First-principles data

| Compound | Symmetry | Case | Method | Mean electron mass [electron masses] |
|---|---|---|---|---|
| Mg2Zn2STe3 | Pm, no. 6 | +0.8% (001) biaxial strain | PBEsol | 0.12 |